Calculated properties

Task: estimate the r2SCAN meta-GGA result for Mn2BiSb (space group Pmmn, No. 59).
Answer: modulus of rigidity 29 GPa and Young's modulus 74 GPa

Task: estimate the r²SCAN+U result for Cu2Co3O5 (space group R3m, No. 160).
Answer: modulus of rigidity 63 GPa and Young's modulus 169 GPa